DFT results

gaseous BMe2(OMe2) (name: (dimethyl ether)dimethylboron) was studied in ωB97M-V//ωB97X-D3(BJ) (remark: not checked against measurements; the ion is at best metastable), where its adiabatic EA with the anion optimized to a complex of weakly interacting fragments equals -0.07 eV.

V migration by the interstitial mechanism in Ti3SiC2 (P63/mmc) was studied in DFT-r2SCAN, where its Bader atomic charge of vanadium in the transition-state configuration equals 0.24 e, its μ(V) at the transition state equals 1.78 μ_B, its V_rel (saddle point) equals 14.2 Å^3, its shortest V-Si interatomic distance at the saddle point equals 2.34 Å and its shortest V-Ti interatomic distance at the saddle point equals 2.55 Å.

Within DFT-HSE06, a Ta_{Hf}-H_{i} pair in ordered Hf0.5Zr0.5O2 (Pc, monoclinic) (polar orthorhombic phase, Hf and Zr in alternate (001) planes, charge -1, spin 1/2, about C1 symmetry, nucleus: Zr with 7 O at 2.03 to 2.27 Å, 3.42 Å from the atom with the most spin) (remark: hardly checked against measurements for such a metal; the isotropic part lacks core polarization) is found to have a Zr-91 spin-dipolar hyperfine constant A_dip (A∥ = A_iso + 2A_dip) of 0.66 MHz.

Within B3LYP-D4/C-PCM, the second transition state in the aqueous cleavage of the Ti-N bond of Ti(OOH)(OH)2-NHTi(OH)3 (a cluster model of titanium nitride in peroxide) by HF with H3O⁺ (3 further explicit waters, etchant at 1 mol/L, its parts already together, a path on which the metal first binds the new group; at this point: Ti-N breaks) is found to have a d(Ti–N) for the bond to the leaving group of 2.953 Å and a magnitude of the imaginary vibrational frequency of 67 cm-1.

Within DFT-r2SCAN, Fe on In's site at the P core of the 90° Shockley partial in In1 P1 (F-43m, cubic) (Burgers vector 1/6⟨112⟩, line along ⟨110⟩, glide plane (111), core structure: glide set, with the double-period reconstruction, one defect per 16.7 Å of line) (remark: this method missed its lab check in Si; includes the potential of a charged line, which depends on the cell) is found to have a dislocation binding energy for a Fermi level 0.49 eV above the valence band maximum, positive if attractive of 0.30 eV and a dislocation binding energy for a Fermi level 1.03 eV above the valence band maximum, positive if attractive of 0.52 eV.

Be_{Zn} in sphalerite (ZnS) was studied in DD-RSH-CAM, where its only stable charge state q equals 0.00 e.

N2H4 adsorbed on (CH3)3CN-precovered Mo(321) with 3.0 (CH3)3CN per nm² (supercell area of 1.67 nm²) was studied in optB88-vdW//rev-vdW-DF2 (remark: the same calculation in rev-vdW-DF2 missed its lab check on clean surfaces; the layer has a lower arrangement that the search missed; the search may have missed a lower arrangement of the layer), where its adsorbate binding energy (negative = attractive) equals -1.63 eV.

The band of the bend of NH bonded to three Al (the highest in wavenumber of 4 such; one mode per cell) at the reacting site after the step N-H* + HfCl4 → N-HfCl3* + HCl on (NH2 + H)/AlN(10-10) at full coverage (one NH2 atop each surface Al, one H atop each surface N) (0.9 nm² surface cell) was studied in rev-vdW-DF2 (remark: not checked against measurements; the product may have lower forms), where its infrared intensity per cell for polarization perpendicular to the surface equals 0.1 km/mol.

Within ωB97M-V//ωB97X-D3(BJ), an intermediate complex in the ligand exchange YCl3 + SiH2Cl2 → YHCl2 + SiHCl3 in the gas phase (singlet, with both the reactant and the product bonds) (remark: not checked against measurements) is found to have a ΔH(298 K) relative to separated reactants of 38.6 kJ mol⁻¹.

Within HSE06 + one-dimensional multiphonon theory, a C_{i}-H_{i} pair in cubic diamond (C) (net magnetization 0 μB (q = +1), 1 μB (q = 0)) (remark: other routes probably dominate; such values missed their lab check badly, and real capture can be far faster) is found to have a direct NMP hole capture cross section, 300 K, charge state 0 of 3.2e-23 cm², a direct NMP hole capture cross section, 150 K, charge state 0 of 3.5e-23 cm², a direct NMP hole capture cross section, 450 K, charge state 0 of 4.9e-23 cm², a direct multiphonon rate coefficient for hole capture at T = 300 K into the defect with initial charge q = 0 of 4.8e-16 cm³/s and an apparent activation energy Eσ for hole capture at charge 0, from the cross-section near 300 K of 0.01 eV.

S on Si's site with added H near the interface of SiO2 on Si0.75Ge0.25(001) strained to Si (z = 3.9 Å into Si0.75Ge0.25, with z = 0 at interface 1) was studied in DFT-r2SCAN (remark: one site in one model; not checked against measurements), where its H dissociation energy to an interstitial site 8.3 Å into Si0.75Ge0.25, EF at EV of Si0.75Ge0.25 (positive if bound) equals 1.68 eV, its energy gained by moving H from an interstitial site 8.3 Å into Si0.75Ge0.25 to the bound site, EF at the gap centre of Si0.75Ge0.25 equals 1.89 eV and its binding energy (bound if positive) versus interstitial H at a depth of 8.3 Å in Si0.75Ge0.25, Fermi energy at the CBM of Si0.75Ge0.25 equals 1.48 eV.

Within r2SCAN+rVV10, HfO2 in the tetragonal P42/nmc structure with La replacing 6.25% of the cations, charge-balanced by vacancies on 1.56% of the O sites (Hf30La2O63 SQS supercell, one configuration, matched to the polar phase's (001) plane at 0% biaxial strain, own lowest-energy orientation) (remark: not checked against measurements; the tetragonal cell is distorted, and is tetragonal only on average) is found to have a mean electronic dielectric constant of 4.71.

Within RPBE//r2SCAN+rVV10, the etch step (*Si)(*SiH)2SiH + H2O2(g) → (*Si)(*SiH)SiH(OH) + *SiH(OH) (H2O2 breaking the Si-Si chain bond) on Si(110), with one H on each top Si atom (1.25 nm² cell) (remark: not checked against measurements) is found to have a reaction energy from separated reactants to product of -2.99 eV.

Within PBEsol ΔSCF on r2SCAN+rVV10 geometries, a Cl atom (no bond to the surface; accepting 3 H bonds from O) of reacted SiCl4 (split into Cl3Si (on Hf and O) and Cl (with no bond to the surface)) on hydroxylated monoclinic HfO2(-111), with 2.3 terminal OH, 2.3 bridging OH and 2.3 H2O per nm² (coverage 0.76 per nm²) (remark: its lab check passed, but had no case like this; other products may be lower) is found to have a Cl 2p3/2 core-level binding energy (CLBE, from the surface's pre-adsorption vacuum level, aligned to one measured peak) of 202.36 eV.

antipolar orthorhombic (Pbca) ZrO2 with In on 6.25% of the cation sites and compensating vacancies on 1.56% of the O sites (clamped to the polar phase's (111) plane at +2% biaxial strain, in its own lowest orientation, one quasi-random Zr30In2O63 cell) was studied in DFT-PBEsol (remark: not checked against measurements), where its ΔE relative to the polar Pca2_1 film equals -0.2 meV per formula unit.

Within r2SCAN ΔSCF on r2SCAN+rVV10 geometries, an O atom (in OS; bonded to S, and to Zr of the surface) of reacted SOCl2 (split into OS (on O and Zr), HCl (with H from the slab, on Zr) and Cl (on Zr)) on monoclinic ZrO2(-111) hydroxylated to 4.5 bridged OH groups/nm² (surface coverage 0.75 nm⁻²) (remark: its lab check passed, but had no case like this; other products may be lower) is found to have an O 1s core-level binding energy (CLBE, from the surface's pre-adsorption vacuum level, aligned to one measured peak) of 536.61 eV, a ΔEB(O 1s) relative to the substrate line of 1.95 eV, an initial-state part of BE(O 1s) − BE(substrate O 1s) of 1.11 eV and a final-state component of the O 1s CLS (referenced to the substrate line) of 0.84 eV.